compound & space group & case & functional & remark & magnetic moment per atom [μB per atom] \\
\hline
CaYFe2O5 & P4/mmm & on the lattice of BaYFe2O5 & OFR2 & - & 0.9 \\
MnFeCo4Ga2 & R3m & R3m order with 50% unlike pairs & PBEsol & - & 1.1 \\
Ni$_8$Zn & I4/mmm & +2% uniaxial strain parallel to [110] & SOGGA & - & 0.4 \\
VGaF$_3$ & Pm$\bar{3}$m & under biaxial strain of +1% in the (001) plane & r2SCAN+rVV10 & - & 0.0 \\
wolframite NiWO$_4$ & - & parallel (FM) spin order & LDA & - & 0.3 \\
IrCr2SbO8 & Cmmm & +1.5% uniaxial strain along [001], other dimensions held & HSE06 & doubtful & 0.3 \\
NpF$_3$ & P6$_3$/m & - & PBEsol+SOC & - & 0.9 \\
L10 FeAu & - & - & LDA & - & 1.5 \\
Fe$_2$CoMn$_3$ & P2/m & constrained to the Fe$_2$CoPt$_3$ lattice & optB88-vdW+SOC & - & 2.8 \\
CrPt9Ag2 & P4/mmm & spins alternating (100) planes & r2SCAN & - & 0.0 \\
Fe$_5$Co$_4$Si$_3$ & Imm2 & - & HSE06 & - & 1.7 \\
FeZn$_3$O$_4$ & Amm2 & parallel (FM) spin order & PBEsol & - & 0.5 \\
MnCo$_2$Al$_5$ & I4/mmm & - & WC & - & 0.2 \\
MgNi$_6$Ga & P4/mmm & constrained to the MgPt$_6$Ga lattice & PBEsol & - & 0.3 \\
MnFe3PtNi & Pm & - & LAK & - & 2.2 \\
TiVMo$_2$O$_6$ & R3 & +2% strain along [0001], no Poisson relaxation & PBEsol & doubtful & 0.1 \\
BaVI$_4$ & P2/m & - & r2SCAN+D3(BJ) & - & 0.5 \\
EuCoZn$_3$ & Pm$\bar{3}$m & P = 15 GPa & PBEsol & - & 1.4 \\
Mg2GdAg & I4/mmm & at 3 GPa & PBEsol+U & - & 0.0 \\
MnZn$_{12}$ & Im$\bar{3}$ & - & r2SCAN & - & 0.3 \\
V$_6$GeGa & Pm$\bar{3}$ & P = 6 GPa & r2SCAN & - & 0.3 \\
CoC$_4$N$_2$H$_4$Cl$_2$ & Cmmm & - & r2SCAN+rVV10 & - & 0.1 \\
orthorhombic PVO$_4$ & Cmcm & AFM ↑↓↑↓ & PBEsol+U & - & 0.0 \\
Co$_5$Al & P$\bar{6}$2m & under biaxial strain of -1% in the (0001) plane & MS-PBEl & - & 1.3 \\
Fe2InSi & P4/mmm & - & PBEsol & - & 0.4 \\
BaEuCu$_2$Se$_2$F$_2$ & P4mm & biaxially strained by +2% in the (001) plane, cell otherwise fixed & PBEsol & - & 0.9 \\
Mn$_4$CrSi$_3$ & I4/mcm & - & r2SCAN & doubtful & 1.3 \\
Ba$_2$FeTaO$_6$ & P4/mmm & constrained to the Sr$_2$FeTaO$_6$ lattice & LDA & - & 0.4 \\
CeBiTe & P4/nmm & constrained to the LaBiTe lattice & PBEsol & - & 0.3 \\
TiMnAu$_6$ & P4/mmm & - & LAK & - & 0.8 \\
MnCo$_2$Pd$_8$ & C2/m & - & PBEsol & - & 0.9 \\
MnBi$_2$O$_6$ & P$\bar{3}$1m & - & N12 & not the ground state & 0.3 \\